Computed values

r²SCAN+rVV10//rev-vdW-DF2 run on MoF6* dissociation to MoF5* + F* on Zn/Mo(110) with 14.3 Zn atoms/nm², supercell area of 1.12 nm² (remark: the same calculation in rev-vdW-DF2 missed its lab check on clean surfaces' barriers; DFT didn't follow the whole path) finished: barrier height from the adsorbed reactant to the transition state = 0.79 eV, TS energy vs. gas-phase reactant = -1.58 eV
optB88-vdW//rev-vdW-DF2 run on breakdown of CH2C(C)C(C)CO already adsorbed on ruthenium (0001) into CH2C(C)CC* and CO* (remark: the same calculation in rev-vdW-DF2 missed its lab check) finished: barrier height from the adsorbed reactant to the transition state = 0.61 eV